Computed values

## Al$_2$SSe$_2$ (space group C2/m)
r²SCAN+D3(BJ) results
calculated direct gap E$_g$,dir: 2.458 eV

## PbZnSe2 (space group Cm)
DFT-PBEsol results
calculated direct gap E$_g$,dir: 1.390 eV

## ordered Sn$_{0.5}$Ge$_{0.5}$O$_2$ (space group I$\bar{4}$m2), (001) biaxial strain, ε = -2.4%
GW (G₀W₀@r²SCAN) results
calculated direct gap E$_g$,dir: 4.285 eV

## zinc-blende CdTe (space group F$\bar{4}$3m), (111) biaxial strain, ε = -2%
vdW-DF2 results
remark: doubtful: the gap is so narrow that the bands may be crossed or inverted
calculated direct gap E$_g$,dir: 0.103 eV
experimental value: unstrained CdTe (F-43m): band gap 1.47 eV (direct)

## Sb$_2$S$_3$ (space group P$\bar{3}$m1)
HSE06+D3 results
calculated direct gap E$_g$,dir: 0.972 eV
experimental value: Sb2S3 (Pnma): smallest direct gap 1.72 eV (single crystal, direct, optical absorption)

## RaGaO$_6$I (space group P312)
DFT-PBEsol results
calculated direct gap E$_g$,dir: 2.441 eV

## RbKCaH4 (space group I4mm)
GW (G₀W₀@HSE06) results
calculated direct gap E$_g$,dir: 6.504 eV

## Ca2AlTaO6 (space group Fm-3m)
hybrid DFT (HSE06) results
calculated direct gap E$_g$,dir: 5.209 eV

## NaAg$_4$Br$_5$ (space group I4/mmm), in the unit cell of NaAg$_4$Cl$_5$
hybrid DFT (HSE06) results
calculated direct gap E$_g$,dir: 3.881 eV

## ScGaAl$_2$N$_4$ (space group Pmm2), (001) biaxial strain, ε = +4.5%
DSH results
calculated direct gap E$_g$,dir: 4.482 eV

## Na$_2$Ga$_2$O$_2$SSe (space group Pm), (001) plane strained biaxially by +2%, remaining dimensions unchanged
optB88-vdW results
calculated direct gap E$_g$,dir: 2.300 eV

## Na2AcYS4 (space group P2/m)
DFT-PBEsol results
calculated direct gap E$_g$,dir: 2.376 eV